Be2Zn2TeSe3 (space group Pm) was studied in HSE06 (remark: doubtful: it includes the strain energy of another functional's geometry), where its mixing energy relative to BeZnTe2 and BeZnSe2 in the Pmc21 structure equals 34.49 meV/atom.